With PBEsol, we obtain for orthorhombic HfTiN2 (Pmmm, #47) ((100) biaxial strain ε = +0.5% (a {110} plane of the underlying cubic structure)) a N(E) within ~0.4 eV of E_F of 0.392 states/eV per atom.
With LDA, we obtain for a two-dimensional structure of monoclinic VCr2Se2Te4 (C2/m, #12) (1L) (remark: doubtful) a N(E) within ~0.2 eV of E_F of 1.264 states/eV per atom.
Calculations on the (11-20) facet of rhombohedral In5PAs4 (R3m, #160) (4.3-Å-thick slab) with PBEsol yield an electron affinity of 3.62 eV.
Calculations on rhombohedral Al2PSb (R3m, #160) with LDA (remark: doubtful: it includes the strain energy of another functional's geometry) yield an E_form of -0.32 eV per atom.
With PBE, we obtain for the (11-20) surface of MoP (P-6m2) (6.4 Å film) a N(E) within ~0.2 eV of E_F of 0.755 states/eV per atom.
Calculations on the (10-10) facet of hexagonal Ge3C (P6_3mc, #186) (12.5-Å-thick slab) with r2SCAN+rVV10 yield a N(E) within ~0.2 eV of E_F of 0.243 states/eV per atom.
With revPBE, we obtain for S_N (next to 3 Mg and 2 Sn) in hexagonal magnesium tin nitride (P-6m2, #187) (on 1 of 16 sublattice sites) (remark: doubtful: it includes the strain energy of another functional's geometry) a substitutional energy of -0.74 eV.
With PET-OMat-S (machine-learned potential), we obtain for tetragonal Pd2CoCuIn8 (P422, #89) a bulk elastic modulus of 68 GPa.
With PBEsol, we obtain for neutral V_Mo in hexagonal molybdenum diboride (P6_3/mmc, #194) (supercell size: 48 atoms) a N(E) within ~0.4 eV of E_F of 0.278 states/eV per atom.
Experimentally, bulk AlP (cubic, F-43m) has a smallest direct gap of 3.6 eV (4.2 K, at Γ point). With r²SCAN, we obtain for the (10-10) surface of wurtzite AlP (P63mc) (16.7 Å film) a computed minimum direct energy gap of 2.288 eV.
Calculations on neutral Mo_Se in hexagonal WMoS2Se2 (P-6m2, #187) (vs. pure elements, 24 atoms/cell) with PBE (remark: doubtful: it includes the strain energy of another functional's geometry) yield a defect formation energy of 4.68 eV.
With PBEsol, we obtain for the (11-20) surface of Al2BAs3 (P3m1) (7.6 Å film) a valence band maximum below the vacuum level of 5.21 eV.
Calculations on the (11-20) facet of trigonal InGaNSb (P3m1, #156) (5.8-Å-thick slab) with PBEsol (remark: doubtful) yield a N(E) within ~0.2 eV of E_F of 0.078 states/eV per atom.
With PBE, we obtain for neutral V_N in willemite-II silicon nitride (supercell size: 28 atoms) a total spin moment m_s of the cell of 1 Bohr magnetons and a maximum local spin moment of 0.266 Bohr magnetons.
With r²SCAN, we obtain for the (110) surface of Ti2AuCu (P4mm) (6.8 Å film) (remark: doubtful: it includes the strain energy of another functional's geometry) an E_surf of 1.82 J m⁻².
With PBE, we obtain for Cl_N (site 1 of 4) in monoclinic Hf6ZrN7 (C2/m, #12) (14.3% Cl substitution) a N(E) within ~0.4 eV of E_F of 0.305 states/eV per atom.